ordered Na<sub>0.6</sub>Li<sub>0.4</sub>I in Imm2 by r2SCAN (remark: doubtful) => harmonic average of the effective mass of holes over crystal directions 1.029 m0
CsRhTe2 in R-3m by PBEsol => harmonic average of the effective mass of holes over crystal directions 0.249 m0, Voigt–Reuss–Hill shear modulus 24.52 GPa, Young's modulus (Voigt–Reuss–Hill average) 62.47 GPa, C<sub>11</sub> 99.11 GPa, C<sub>12</sub> 31.42 GPa